Within r2SCAN, Sb-doped MgZnO₂ (Pmc2₁), 6.25% Sb_Zn, 1.3×10²¹ cm⁻³ (ordered alloy, periodic array of neutral dopants, at the undoped r2SCAN lattice, site symmetry m, no spin-orbit coupling) (remark: not checked against measurements; another form is close in energy, and other methods may prefer it) is found to have an average energy of the Sb p states in the conduction band above the VB edge of 4.62 eV, a bottom of the Sb p level in the conduction band (above the valence band edge) of 4.05 eV, a highest energy of the Sb p-derived level in the conduction band, above the VBM of 5.37 eV, an occupation of the Sb p level in the conduction band of 0.0 % and a share on Sb of the Sb p level in the conduction band of 37 %.
Within HSE06 on r²SCAN geometries, an In atom (neighbours O at 2.03, 2.11 and 2.18 Å; H at 1.77 Å; nearest metal In at 3.06 Å; 1.77 Å from the defect) at an O vacancy with one H 2.5 Å away (charge 0; as H on metal; the missing O was bonded to 3 In; the metals nearest to the vacant site are In at 2.1 Å, In at 2.1 Å, In at 2.2 Å, Zn at 2.9 Å and Ga at 3.5 Å) in a-InGaZnO₄ obtained at a quenching rate of 3 K ps⁻¹ (remark: not checked against measurements; a learned potential made the glass; it may ionize in a larger cell; this method's Ga and In couplings were 30 to 70% too small in two measured radicals; the isotropic part lacks core polarization; this form is never the stable one in HSE06) is found to have an isotropic part of the ¹¹⁵In hyperfine tensor of 468 MHz, a weakest principal hyperfine coupling to the indium-115 nucleus of 429 MHz, a ¹¹⁵In HFCC (intermediate-magnitude principal component) of 432 MHz and a ¹¹⁵In hyperfine coupling tensor principal component (largest in magnitude) of 542 MHz.
Within RPBE on r²SCAN geometries, an extra Ta atom in amorphous Ta4N5 (relaxed from the largest voids, mean over sites) (remark: the same calculation in r2SCAN missed its lab check; a learned potential made the glass; the glass settled further at some sites; an estimate, as the glass settled further at some sites; single hops understate the barrier to diffusion) is found to have an E_sol at the saddle point of the easiest hop, referenced to bulk Ta of 1.70 eV.
Within TASK on r²SCAN+rVV10 geometries, a shorted capacitor of wurtzite Al0.67Sc0.33N (0001) between W(110) electrodes (8 cation planes thick, ordered alloy with zigzag chains of the rarer cation, bcc W strained to fit the film, abrupt single-domain model, with 1/3 N removed for each outermost cation at its top interface, polarized toward the top interface) (remark: the same calculation in HSE06 missed its lab check) is found to have an E_C − E_F at the interface that the polarisation points away from of 1.32 eV, an electron Schottky barrier height with polarization pointing toward the interface of 1.46 eV, an E_F − E_V at the interface that the polarisation points away from of 2.65 eV and a hole barrier height for polarization directed toward the interface of 2.51 eV.
Si-N bond breaking by acid hydrolysis (H₃O⁺ in water, Si3N4 cluster model Si(OH)₃-NHSiH₃) (2 further explicit waters, etchant at 1 mol/L, associative path) was studied in LC-ωPBE-D3(BJ)/SMD//B3LYP-D4 (remark: this method missed its lab check; ωB97M-V's Si-N barriers are far below those from measured etch rates), where its free energy of activation ΔG_act (25 °C, max. rise from reactants or any prior minimum) equals 38.0 kJ/mol and its log10 of the reaction rate per bond in 1/s from the Eyring equation at 25 °C with 1 M etchant equals 6.1.
an ideal fcc Cu crystal (pulled normal to (771) at 0 K with the lateral lattice held and no shear, in its smallest cell, which allows no slip) was studied in r2SCAN (remark: not checked against measurements), where its ideal tensile strength (maximum normal stress) equals 21.9 GPa.
Si(NH₂)(OH)₂-NH₂ (silicon nitride cluster model) + H2O at the first intermediate of NH₃-assisted Si-N cleavage in aqueous solution (3 further explicit waters, etchant at 1 mol/L, associative path; at this point: adduct) was studied in B3LYP-D4/C-PCM, where its Si–N_LG distance (LG: leaving group) equals 2.080 Å.
The Zr_Hf–Vac_O center in monoclinic hafnium(IV) oxide (charge +1, spin 1/2, on the O site with 3 Hf at a mean 2.08 Å, about C1 symmetry, nucleus: Zr with 6 O at 2.03 to 2.24 Å, part of the defect and with the most spin) was studied in DD-PBE0 on HSE06 geometries (remark: the isotropic part is numerically unsure by about 3 MHz; the isotropic part lacks core polarization), where its ⁹¹Zr isotropic hyperfine coupling constant equals -85.0 MHz.
Within r2SCAN, an O atom (bonded to 1 In, 1 Ga and 1 Zn; 3.73 Å from the defect) at an O vacancy (charge +2; the missing O was bonded to 2 In and 2 Zn; nearest metals Zn at 2.2 Å, In at 2.2 Å, Zn at 2.6 Å, In at 2.6 Å and Ga at 3.3 Å) in amorphous In-Ga-Zn-O (In:Ga:Zn = 5:1:6) (remark: such values missed their lab check; a learned potential made the glass) is found to have a ¹⁷O NMR quadrupolar coupling parameter C_Q of 3.12 MHz and an EFG asymmetry parameter η of 0.78.
An O atom (bonded to 2 Ga and 2 Zn; to 2 Ga and 1 Zn without the defect; 3.77 Å from the defect) at interstitial H (charge -1; as a hydroxyl; nearest metals Zn at 2.3 Å, Zn at 2.4 Å, Ga at 2.6 Å, In at 2.6 Å and In at 3.0 Å) in amorphous In-Ga-Zn-O (In:Ga:Zn = 1:3:2) was studied in r2SCAN (remark: such values missed their lab check; a learned potential made the glass; metals trap two of the electrons, and in HSE06 such forms are almost never as stable as charge +1), where its ¹⁷O NMR quadrupolar coupling parameter C_Q equals -3.33 MHz and its EFG asymmetry parameter η equals 0.38.
Within PBE0-D3(BJ)//ωB97X-D3(BJ), the vapor-phase ligand metathesis of BHBr₂ with SiH₄ giving BH₂Br and SiH₃Br (remark: not checked against measurements) is found to have an enthalpy change of the reaction at 298 K of -4.5 kJ/mol.
Within r²SCAN+rVV10, the band of the symmetric C-H stretch of CH3 bonded to Si (3 modes per cell) at the reacting site before the step SiMe3* → SiMe2* + Me* (earlier: SiMe3(NMe2) dissociates at its bond to NMe2) on bare Al(111) surface (1.1 nm² cell) is found to have an average length of the bonds undergoing the stretching vibration of 1.096 Å and a longitudinal Cartesian force constant between the bonded atoms of 29.6 eV/Å².
the CH₃CH₂OH* → CH₃CH₂O* + H* step on the (0001) facet of Ru precovered with 0.6 p-cymene per nm² (1.59 nm² cell, cymene: p-cymene) was studied in rev-vdW-DF2 (remark: not checked against measurements), where its reaction energy with each species adsorbed separately equals -0.70 eV.
An O atom (bonded to 4 Zn at 1.92 to 2.04 Å) in non-crystalline In-Zn oxide of metal composition In:Zn = 1:2 (defect-free, quenched sample 7) was studied in LAK on r²SCAN geometries (remark: such values missed their lab check; a learned potential made the glass), where its ¹⁷O NMR quadrupolar coupling parameter C_Q equals -1.05 MHz.
The reaction Sn(NMe2)3* + F* + HNMe2(g) → Sn(NMe2)4* + HF(g) at a top Sn atom (originally bonded to 6 F) on SnF₄ (001) surface (1.65 nm² cell) was studied in HSE06-D3(BJ)//r²SCAN+rVV10 (remark: not checked against measurements; a state may be metastable), where its ligand uptake energy (negative = exothermic) equals 0.51 eV.
The reaction O-H* + TiCl4 → O-TiCl3* + HCl (first ligand exchange) on hydroxylated α-Al₂O₃(11̄02), with 4.1 terminal OH and 4.1 bridging OH per nm² (1.22 nm² cell) was studied in r²SCAN+rVV10 (remark: other bonds change too), where its final-state Ti–O bond length (new bond) equals 1.70 Å.
Mn_Si in trimolybdenum silicide (Mo₃Si) in Pm3̄n was studied in r2SCAN (remark: not checked against measurements), where its defect formation energy of dissolved Mn, chemical potentials fixed by bulk Mn and bulk Si equals 1.40 eV.
Within RPBE//r²SCAN+rVV10, the etch step (*N)3SiF + HF(g) → (*N)2SiF2 + *NH (HF breaking the Si-N back bond, with a neighbouring group of the surface as the proton's relay) on amorphous Si3N4 with 4.3 NH2 and 4.3 NH per nm² (at the Si that starts bonded to F at 1.61, N at 1.74, N at 1.74 and N at 1.75 Å, whose 1.74 Å bond breaks, 1.16 nm² cell) (remark: r2SCAN+rVV10 missed its lab check on barriers; a higher saddle may lie on the way; its edge-sharing tetrahedra may be unusually reactive; one patch of a glass that a learned potential made; one site of one small amorphous model; the saddle covers only a later part of the step; the surface is metastable, as it has a lower form) is found to have a saddle-point energy relative to the separated-reactant asymptote of 1.58 eV.
Within G0W0@ωB97X-D3(BJ)//ωB97X-D3(BJ), gaseous CoMe(CO)3 (name: tricarbonyl(methyl)cobalt) (remark: not checked against measurements; a ground state's spin is unsure) is found to have an ionization energy of occupied level 1, counted from the highest, degenerate levels grouped of 7.7 eV, an ionization energy of occupied level 2, counted from the highest, degenerate levels grouped of 8.2 eV, an ionization energy of occupied level 3, counted from the highest, degenerate levels grouped of 8.4 eV, an ionization energy of occupied level 4, counted from the highest, degenerate levels grouped of 9.5 eV, an ionization energy of occupied level 5, counted from the highest, degenerate levels grouped of 9.8 eV and an ionization energy of occupied level 6, counted from the highest, degenerate levels grouped of 13.1 eV.
Within r²SCAN-D4//ωB97X-D3(BJ), the gas-phase protolysis In(OH)F2 + H2O → In(OH)2F + HF is found to have an enthalpy change of the reaction at 298 K of 23.5 kJ/mol.
Within r2SCAN, C_O in ordered Hf₀.₅Zr₀.₅O₂ in Pc (on the O site with 2 Hf + 2 Zr neighbours at a mean 2.19 Å, net spin 0 μB at charge +2 and 1 μB at charge +1, in a metastable form at charge +1) (remark: it has rearranged away from the named sites; one charge is never the lowest (negative U)) is found to have a mass-weighted lattice relaxation ΔQ between the +2 and +1 charge states of 3.07 amu^½ Å and a peak atomic displacement for the +2/+1 charge-state pair of 0.19 Å.
The Ti_Rh-H_i pair in elemental rhodium (Rh) in Fm3̄m (108-site supercell, 3.31 Å apart, sharing 3 host neighbours, H beside 6 Rh) was studied in RPBE on rescaled r²SCAN geometries (remark: not checked against measurements), where its binding energy E_b (positive values indicate an attractive interaction) equals 0.042 eV.
an Al vacancy near the interface of Si₃N₄ deposited on the polar faces of Al₀.₂₅Ga₀.₇₅N (5.8 Å into the Al0.25Ga0.75N from interface 1, the metal face, (0001), of Al0.25Ga0.75N against Si3N4, at a site bonded to 4 N) was studied in HSE06 (remark: one site in one model; a metastable level; a broken-symmetry spin state; this method missed its lab check), where its Fermi level position above the Al₀.₂₅Ga₀.₇₅N VBM where the stable charge state changes between +1 and 0 equals 0.86 eV, its trap level (+1/0) below E_C of Al₀.₂₅Ga₀.₇₅N equals 2.87 eV, its (+1/0) charge transition level above the VBM of amorphous Si₃N₄ equals 0.03 eV and its E_c − E(+1/0), amorphous Si₃N₄ equals 4.42 eV.
An O atom (neighbours Ga at 1.82 Å (which has 4 O), Zn at 2.03 Å (4 O), In at 2.11 Å (6 O)) in amorphous In-Ga-Zn-O (In:Ga:Zn = 1:2:1) (defect-free, quenched sample 8, 1 eV broadening, energy scale calibrated to ZnO's measured peak) was studied in r²SCAN with a full core hole (remark: not checked against measurements; a learned potential made the glass), where its O K-edge absorption cross section at the 1st of 3 peaks equals 0.97 Mb, its σ_peak (O K-edge, 2nd of 3 peaks) equals 0.96 Mb and its O K-edge NEXAFS cross section at the 3rd of 3 maxima equals 0.41 Mb.
the protonolysis reaction SiCl₃F(g) + HF(g) → SiCl₂F₂(g) + HCl(g) was studied in transition-state theory with Eckart tunneling on ωB97M-V//ωB97X-D3(BJ) (remark: this method missed its lab check on rates), where its log10 rate constant (cm3 molecule-1 s-1, 100 °C, high-P limit) equals -29.1, its log10 rate constant (cm3 molecule-1 s-1, 200 °C, high-P limit) equals -25.7, its log10 rate constant (cm3 molecule-1 s-1, 300 °C, high-P limit) equals -23.5 and its log10 rate constant (cm3 molecule-1 s-1, 400 °C, high-P limit) equals -21.9.
Within transition-state theory on RPBE with PBEsol's prefactor, a single Bi adatom at an A step (with a square microfacet) of Pd(111) (remark: the same calculation in r2SCAN+rVV10 missed its lab check on barriers; the slab's magnetism may be an artefact) is found to have a jump rate per path over the step edge to the lower terrace at 25 °C of 1.2 s⁻¹, a jump rate per path over the step edge to the lower terrace at 100 °C of 320 s⁻¹, a jump rate per path over the step edge to the lower terrace at 250 °C of 190000 s⁻¹ and a jump rate per path over the step edge to the lower terrace at 400 °C of 6.4e+06 s⁻¹.
Within r²SCAN+rVV10, the etch reaction CuBr(s) + 2 CO(g) → CuBr(CO)2(g) of periodic bulk crystal of CuBr in F-43m is found to have a total reaction energy per atom removed of -0.24 eV.
an O vacancy with added 2 F near the interface of Al2O3 on Si(001) (0.2 Å into the amorphous Al2O3 from interface 1, the upper (001) face of Si against Al2O3) was studied in r2SCAN (remark: one site in one model; not checked against measurements), where its −ΔE for the capture of 2 free F atoms, with q = 0 before and after capture equals 9.90 eV, its binding energy of 2 F atoms with respect to free atoms, positive for bound, Fermi level at the Si valence-band edge equals 9.90 eV, its dissociation energy into 2 free F atoms, Fermi level at midgap of Si equals 9.90 eV and its E_b(2 F), free-atom reference, positive if bound, E_F at E_C(Si) equals 9.90 eV.
The Si_Ga–Vac_P center in zinc-blende gallium monophosphide (charge +1, spin 1/2, about Cs symmetry, nucleus: P with 1 Si at 2.29 Å and 3 Ga at 2.39 Å, 2.29 Å from the atom with the most spin) was studied in r²SCAN on HSE06 geometries (remark: this charge is never the stable one), where its Voronoi spin population of the atom equals 0.037 electrons.
the reaction Co(iPr-amd)2* → Co(CH3CH(CH3)NC(CH2)NCH(CH3)CH3)(iPr-amd)* + H* on Si-terminated CoSi2(111) precovered with 16.1 Si per nm² (1.49 nm² cell, iPr-amd: N,N'-diisopropylacetamidinate) was studied in harmonic transition-state theory on r²SCAN+rVV10//rev-vdW-DF2 (remark: the same calculation in rev-vdW-DF2 missed its lab check on clean surfaces' barriers; may be too fast, as any rise to the separated fragments isn't counted; may be bound too weakly, as this method favours another spin), where its log10 k_f(200 °C) in s⁻¹ equals 2.4, its log10 k_f(300 °C) in s⁻¹ equals 4.4, its log10 k_f(400 °C) in s⁻¹ equals 5.7 and its log10 of the reaction probability per gas-surface collision at 300 °C equals -5.5.
antipolar orthorhombic (Pbca) HfO2 with Sc on 6.25% of the cation sites and Mo on 3.12% of the cation sites (stress-free, one quasi-random Hf29Sc2MoO64 cell) was studied in r²SCAN+rVV10, where its mean atomic charge of Sc from Bader analysis equals 2.14 e, its mean atomic charge of Hf from Bader analysis equals 2.73 e, its mean atomic charge of Mo from Bader analysis equals 2.86 e and its mean atomic charge of O from Bader analysis equals -1.35 e.
Within r²SCAN+rVV10, Ta(NtBu)(NEt2)3 adsorbed on hydroxylated β-Ga2O3(010), with 5.8 terminal OH and 5.8 bridging OH per nm² (coverage 0.49 per nm², intact) (remark: at best metastable, as a reacted form is lower in r2SCAN+rVV10) is found to have an adsorbate net charge from Bader analysis of 0.06 e and an adsorbate-induced shift of the vacuum level of -0.06 eV.